Computed values

Crystal & Case & Functional & Remark & Energy penalty for substitutional occupancy by Pd relative to its most stable state there [eV] & Energy of the Pd_Cu–V_Cu pair relative to the most stable Pd state there [eV] \\
\hline
diffusive transport of palladium along the Cu(111)/TiN(111) coincidence interface (TiN terminated by Ti) & 4:3 supercell match, relative rotation 30°, with the strain (-2.4% and -2.4%) applied to TiN & PBEsol & the same calculation in r2SCAN missed its lab check; an idealized interface & 0.00 & 1.01 \\